DFT results

CuGaTi2O6 [R3], Mn substituting for Cu, 1 in 4 by r²SCAN => net magnetic moment of the simulation cell (spin only) 4 μB, maximum atom-resolved spin moment 4.434 μB
monoclinic Ru2Co3Ni2 [Cm, No. 8] by PBEsol => magnetic moment per atom 0.53 Bohr magnetons per atom
cubic Ca3Ru4Ga4 [I-43m, No. 217], neutral calcium vacancy (V_Ca), 33-atom simulation cell, with respect to the elemental phases by optB88-vdW (remark: doubtful: it includes the strain energy of another functional's geometry) => defect formation energy 3.07 eV
PtCu2 [I41/amd], (101) surface, 10.9 Å film by PBEsol => electronic density of states near the Fermi level (within about 0.2 eV) 0.562 states/eV per atom
ZrCoBC [P4/nmm], (100) surface, 5.0 Å film by PBEsol+DMFT => largest long-lived d-shell local moment in the paramagnetic state 0.364 μB, largest instantaneous d-shell magnetic moment 1.487 μB, mass enhancement m*/m 1.315
hexagonal Be2Hf [P6/mmm, No. 191], (11-20) facet, 3.8-Å-thick slab by optB86b-vdW => electronic density of states near the Fermi level (within about 0.2 eV) 1.107 states/eV per atom
CdSiP2 [I-42d] by PBEsol => C44 54.47 GPa, Poisson's ratio (Voigt–Reuss–Hill average) 0.290, polycrystalline longitudinal sound velocity 5.854 km/s, transverse acoustic velocity v_T in polycrystalline form 3.183 km/s, Debye temperature (elastic) 383.7 K [experiment: Debye temperature 282 K (chalcopyrite)]
ErTiGe, slab model of the (001) surface, thickness ≈ 8 Å, La substituted for the outermost Er by r²SCAN => electronic density of states near the Fermi level (within about 0.2 eV) 0.523 states/eV per atom, spin polarization P close to the Fermi level 6.14 %, maximum atom-resolved spin moment 0.773 μB
orthorhombic SrCa3Sn2O8 [Amm2, No. 38] by WC => electron effective mass m* 0.36 m0
ZrGa2-type TiAl2, aluminum-site ruthenium (Ru_Al) (site 1 of 3), 6.25% Ru doping by r²SCAN => length of lattice vector a 3.905 Å, length of lattice vector b 12.02 Å, cell parameter along the c axis 3.983 Å, mean dopant-site bond length (CN = 12) 2.752 Å, atomic volume change ΔΩ/Ω_0 -0.872 %
Ca3Zn [Pnma], (010) surface, 14.9 Å film by HSE06 (remark: doubtful: it includes the strain energy of another functional's geometry) => surface energy per unit area 0.54 J m-2
tetragonal RbKSc2As2O [I4mm, No. 107], (100) facet, 8.7-Å-thick slab by HSE12s => ionization potential (IP) 2.05 eV